Computed values

Crystal & Case & Theory & Remark & Piezoelectric constant e33 [C/m²] & Piezoelectric constant e31 [C/m²] & Piezoelectric constant e15 [C/m²] & Piezoelectric constant e31,f of a clamped film [C/m²] \\
\hline
wz-AlN:Ca,Si with 8.33% Ca and 8.33% Si as percentages of all cation sites & (0001) film, -3% epitaxial strain, one Al40Ca4Si4N48 SQS supercell, single-domain state & r²SCAN & not checked against measurements & 0.90 & -0.65 & -0.60 & -0.91 \\